With MS0, we obtain for Nb2TiVS6O2 (C2/m) (remark: doubtful: it includes the strain energy of another functional's geometry) a ΔE_mix vs. Cmmm Nb2TiVO8 and Cmmm Nb2TiVS8 of 28 meV atom⁻¹.
With PBEsol, we obtain for Nb2TiVS5O3 (Cm) (remark: doubtful: the cell and its end members may not have kept one structure) a ΔE_mix vs. Cmmm Nb2TiVO8 and Cmmm Nb2TiVS8 of 88.7 meV atom⁻¹.
Calculations on Nb2TiVS2O6 (Amm2) with HSE06 (remark: doubtful: it includes the strain energy of another functional's geometry) yield a ΔE_mix vs. Cmmm Nb2TiVO8 and Cmmm Nb2TiVS8 of 97.92 meV atom⁻¹.